Computed values

With HSE, we obtain for a chromium-on-aluminum substitution in amorphous Al<sub>2</sub>O<sub>3</sub> (mean over sites) (remark: this method failed its lab check; a learned potential made the glass) a U_eff (q = +1) of 1.22 eV and a U_eff (q = 0) of 2.74 eV.

Calculations on a ruthenium-on-hafnium substitution in amorphous Hf<sub>2</sub>Si<sub>2</sub>N<sub>2</sub>O<sub>5</sub> (mean over sites) with HSE (remark: this method failed its lab check in oxides; a learned potential made the glass) yield a U_eff (q = 0) of 1.05 eV and a U_eff (q = -1) of 1.14 eV.

With HSE, we obtain for a carbon-on-oxygen substitution in amorphous TiO<sub>2</sub> (mean over sites) (remark: this method failed its lab check; a learned potential made the glass) a U_eff (q = +1) of -0.33 eV.

Calculations on a gold interstitial defect in amorphous SiN<sub>1.333</sub> (mean over sites) with HSE (remark: this method failed its lab check in oxides; a learned potential made the glass; only 3 of 6 sites gave a value) yield a U_eff (q = +2) of 0.48 eV.

Calculations on Ni on Si's site in amorphous HfSiO4 (mean over sites) with HSE (remark: this method failed its lab check; a learned potential made the glass) yield a U_eff (q = -2) of 3.00 eV.